DFT results

Crystal & Space group & Case & Functional & Remark & Isotropic ⁷³Ge hyperfine constant [MHz] & Uniaxial part (A∥ − A$_{iso}$)/2 of the Ge-73 hyperfine tensor [MHz] \\
\hline
Ge & - & N-vacancy complex (NGe–VGe), at the measured lattice, charge -2, spin 1/2, about Cs symmetry, nucleus: Ge with 4 Ge at 2.46 to 2.50 Å, 4.44 Å from the atom with the most spin, mean of 2 alike & HSE06 & probably depends on the cell's size; sensitive to the k-mesh; the isotropic part lacks core polarization & -7.75 & -0.86 \\
rutile GeO$_{2}$ & #136 & F–vacancy defect pair (FO–VO), charge 0, spin 1/2, about C2v symmetry, nucleus: Ge with 4 O at 1.87 to 1.99 Å, with the most spin, mean of 2 alike & r²SCAN on HSE06 geometries & the isotropic part lacks core polarization & -800 & -4.60 \\